| compound | system | theory | shortest Zn–Cu interatomic distance [Å] | Q_Bader of solute Zn [e] | segregation-induced normal expansion of the grain boundary, relative to the undecorated boundary [Å] |
|---|---|---|---|---|---|
| Zn at the Σ5 (001) twist grain boundary in fcc Cu | substituting for Cu, 1.56 solute atoms per nm² | r2SCAN | 2.61 | 0.27 | 0.02 |